Within r2SCAN, decohesion between adjacent (111) planes in ZnSe (F-43m) (cut between atomic planes 2.45 Å apart, with Zn outermost on one side and Se on the other) is found to have a broken-bond density of 7.2 per nm² and a constrained (uniaxial-strain) modulus M normal to the plane of 120 GPa.
Within DD-r²SCAN, Zr<sub>Ga</sub>–N<sub>O</sub> in beta-Ga<sub>2</sub>O<sub>3</sub> (C2/m) (in its lowest form at each charge) (remark: the pair may not be bound; not checked against measurements) is found to have a lowest principal value of the elastic dipole tensor for q = +2, E<sub>F</sub> = E<sub>VBM</sub> (positive = expansive) of 0.7 eV, an intermediate principal component of the defect elastic dipole in charge state +2, Fermi energy at the valence-band maximum, positive for a defect that expands the host of 17.0 eV and a most positive principal value of the elastic dipole tensor for charge state +2, Fermi level pinned at the VBM (positive for an expansive defect) of 19.4 eV.
Within optB86b-vdW on r²SCAN geometries, Li diffusion by exchange with a vacancy in V<sub>2</sub>N (P-31m) (on V's site, paired with a vacancy of V) (remark: not checked against measurements; a structure wasn't relaxed in its final electronic state; activation energies built on it missed their lab check) is found to have an activation energy for migration within the (001) plane of 2.92 eV, an upper bound on the 3D migration barrier of 2.98 eV and a maximum saddle-point energy of the dopant-moving jumps, with the lowest dopant–vacancy pair as zero of 1.41 eV.
Within r²SCAN+rVV10, the band of the less bonded N-H stretch of hydrogen-bonded NH2 bonded to Hf and Si (one mode per cell) at the reacting site before the step N-HfCl2(NH2)* + NH3 → N-HfCl(NH2)2* + HCl (earlier: HfCl4 binds at N-H and loses Cl as HCl, then NH3 replaces the grafted group's Cl with NH2, releasing HCl) on β-Si3N4(0001) with 6.0 NH2 and 6.0 NH per nm² (1.5 nm² cell) (remark: not checked against measurements) is found to have an infrared intensity I<sub>⊥</sub> (per cell, field perpendicular to the surface plane) of 11 km/mol.
An ordered monolayer of the phosphonic acid C2H7O3P (R-PO(OH)2 → RPO3H* + ½ H2, R = ethyl) on bare Ag(111) (3.97 molecules per nm², 2 per cell) was studied in rev-vdW-DF2, where its mean count of surface attachment bonds equals 2.5 per molecule and its mean bond length between adsorbate O and surface Ag equals 2.36 Å.
The reaction O-H* + SiH3(NiPr2) → O-SiH3* + HNiPr2 (first ligand exchange) on Si(111), with one OH on each top Si atom (1.15 nm² cell) was studied in rev-vdW-DF2//r²SCAN+rVV10 (remark: r2SCAN+rVV10 missed its lab check on barriers), where its energy barrier relative to the adsorbed reactants equals 0.28 eV, its ΔE<sub>TS</sub> (vs. separated reactants) equals -0.27 eV, its ΔE‡_rev (adsorbed products → TS) equals 0.77 eV and its effective activation barrier E<sub>eff</sub> (maximum height of any state above any preceding state, desorption included) equals 0.32 eV.
Within HSE06, the point defect Nb<sub>Al</sub> in ordered Ga<sub>0.125</sub>Al<sub>0.875</sub>N (Cm) (an ordered alloy, on the 4b site with 4 N neighbours at a mean 1.89 Å) is found to have a highest thermodynamically stable charge state of 2 e.
the dissociation of adsorbed PtI<sub>2</sub> into adsorbed PtI and I on Pt(111) was studied in r²SCAN+rVV10//rev-vdW-DF2 (remark: the same calculation in rev-vdW-DF2 missed its lab check), where its forward activation barrier from the adsorbed reactant equals 0.25 eV.
tetragonal (P42/nmc) Hf<sub>0.5</sub>Zr<sub>0.5</sub>O<sub>2</sub> co-doped with 9.38 at.% Al and 9.38 at.% V (cation basis) (stress-free, one quasi-random Hf13Zr13Al3V3O64 cell) was studied in HSE06 (remark: the same calculation in r2SCAN+rVV10 missed its lab check; the tetragonal cell is distorted, and is tetragonal only on average), where its average low-frequency dielectric constant at constant strain equals 26.9, its lowest principal clamped static permittivity ε^S equals 18.1, its ε<sub>2</sub>^S (static, ε<sub>1</sub>^S ≤ ε<sub>2</sub>^S ≤ ε<sub>3</sub>^S, principal values) equals 25.7 and its greatest principal value of the static relative permittivity tensor at zero strain change equals 36.9.
an O vacancy near the SiO<sub>2</sub>/Si(001) interface (model 3) (5.7 Å into the amorphous SiO2 from interface 1, total charge 0, reaction: Si-Si + NH3 → Si-NH2 + H-Si) was studied in r²SCAN+rVV10 (remark: one path at one site in one model; an end point may not be fully relaxed; may include a change elsewhere in the stack; the path dips below its start; not checked against measurements), where its energy of the initial state with respect to the neutral site plus free NH<sub>3</sub> equals -0.62 eV.
Within rev-vdW-DF2, AlFI<sub>2</sub>/NiAl(100) (Al-terminated) is found to have a minimum Al(ads)-Al(surf) bond distance of 2.54 Å, a smallest bond length between I of the adsorbate and Al of the surface of 2.73 Å, a length of the Al–F bond in the adsorbed state of 1.67 Å and a length of the Al–I bond in the adsorbed state of 2.78 Å.
Within PBEsol on HSE06 geometries, Zn<sub>Al</sub>–C<sub>Al</sub> in alpha-Al<sub>2</sub>O<sub>3</sub> (R-3c) (charge +1, spin 1/2, about C1 symmetry, nucleus: O with 4 Al at 1.84 to 1.98 Å, 2.63 Å from the atom with the most spin) is found to have an a<sub>iso</sub>(¹⁷O) of 0.40 MHz, an axial component of the ¹⁷O hyperfine tensor, (A∥ − A<sub>iso</sub>)/2 of -2.86 MHz, a ¹⁷O quadrupole coupling constant of 2.01 MHz and a ∫(ρ↑ − ρ↓) dV over the atom's Voronoi cell of 0.015 electrons.